Simulation summary

tetragonal PVO₄ in I4₁/amd
functional: rSCAN
remark: doubtful: it includes the strain energy of another functional's geometry
formation energy from the elements: -2.46 eV atom⁻¹

orthorhombic HfIrCu in Cmcm
functional: r2SCAN+rVV10
formation energy from the elements: -0.66 eV atom⁻¹

rhombohedral YSc₂InN₄ in R3m
functional: MACE-MPA-0+D3(BJ) (machine-learned potential)
formation energy from the elements: -1.46 eV atom⁻¹

cubic ZrCu₂In in Fm3̄m
functional: RPA@r2SCAN
formation energy from the elements: -0.30 eV atom⁻¹

rhombohedral In₇NAs₆ in R3m
functional: DFT-PBEsol
formation energy from the elements: -0.06 eV atom⁻¹

orthorhombic AuLi in Pmma
functional: DFT-HSE06
formation energy from the elements: -0.51 eV atom⁻¹

triclinic Pb₂AuI₇ in P1̄
functional: DFT-r2SCAN
formation energy from the elements: -0.66 eV atom⁻¹

tetragonal TiV₅Sb₂ in P4̄m2
functional: DFT-HSE06
formation energy from the elements: -0.36 eV atom⁻¹

trigonal ordered Mo₀.₅W₁.₅Ta in P3̄m1
functional: PET-OMat-S (machine-learned potential)
formation energy from the elements: -0.11 eV atom⁻¹

KCu2BiCl6 in R-3
functional: PBEsol+D3(BJ)
remark: doubtful: it relaxed to a cell whose proportions differ from the given one's by over 8%
formation energy from the elements: -1.00 eV atom⁻¹

monoclinic TaOI₂ in C2/m
functional: MACE-MPA-0+D3(BJ) (machine-learned potential)
formation energy from the elements: -1.63 eV atom⁻¹

GeSi11 in P3m1
functional: optB88-vdW
remark: doubtful: it includes the strain energy of another functional's geometry
formation energy from the elements: 0.02 eV atom⁻¹

MgHfZrPd in P4mm
functional: DFT (LDA)
formation energy from the elements: -0.42 eV atom⁻¹

NaAsSe3 in C2/m
functional: PET-OMat-S (machine-learned potential)
remark: doubtful: it relaxed to a cell whose proportions differ from the given one's by over 8%
formation energy from the elements: -0.36 eV atom⁻¹

tetragonal VGeP in I4mm
functional: PET-OMAD-S (machine-learned potential)
formation energy from the elements: -0.44 eV atom⁻¹

triclinic MgInGaTe₂S₂ in P1
functional: DFT-PBEsol
formation energy from the elements: -0.64 eV atom⁻¹

cubic MgNbRuNi in F4̄3m
functional: DFT-PBEsol
formation energy from the elements: -0.15 eV atom⁻¹

Ni8LiCu3 in P-3m1
functional: DFT-r2SCAN
formation energy from the elements: 0.03 eV atom⁻¹

monoclinic ordered Cd₀.₂₅Hg₀.₂₅Zn₀.₅Se in Cm
functional: DFT-r2SCAN
formation energy from the elements: -0.65 eV atom⁻¹

orthorhombic TaNbTiN₃ in Amm2
functional: PET-OMAD-S (machine-learned potential)
formation energy from the elements: -1.47 eV atom⁻¹

LiTeO3F in C2/m
functional: r2SCAN+D4
formation energy from the elements: -1.44 eV atom⁻¹

Ga4AlP4Sb in Imm2
functional: DFT (LDA)
formation energy from the elements: -0.36 eV atom⁻¹

orthorhombic TiMoSi in Fmmm
functional: DFT-r2SCAN
formation energy from the elements: -0.58 eV atom⁻¹

RbKH2 in R3m
functional: DFT-PBEsol
formation energy from the elements: -0.18 eV atom⁻¹

monoclinic ordered K₀.₄Li₀.₆I in C2/m
functional: MACE-MPA-0 (machine-learned potential)
formation energy from the elements: -1.44 eV atom⁻¹

orthorhombic Pb₂AlTaO₆ in Pmm2
functional: DFT-r2SCAN
formation energy from the elements: -2.46 eV atom⁻¹

orthorhombic La₂CuSbS₅ in Ima2
functional: DFT (LDA)
remark: doubtful: it includes the strain energy of another functional's geometry
formation energy from the elements: -1.47 eV atom⁻¹

tetragonal Al₄NAs₂Sb in I4̄
functional: SevenNet-l3i5+D3(BJ) (machine-learned potential)
formation energy from the elements: -0.41 eV atom⁻¹

monoclinic In₃AsS₂Se₄ in Cm
functional: r2SCAN+D3(BJ)
formation energy from the elements: -0.58 eV atom⁻¹

orthorhombic ordered In₀.₇₅Ga₀.₂₅P₀.₇₅As₀.₂₅ in Amm2
functional: PET-MAD-S 1.6 (machine-learned potential)
formation energy from the elements: -0.39 eV atom⁻¹

tetragonal Pd₂InSn in P4/mmm
functional: DFT-r2SCAN
formation energy from the elements: -0.45 eV atom⁻¹

trigonal Si₅C in P3m1
functional: LAK
formation energy from the elements: 0.29 eV atom⁻¹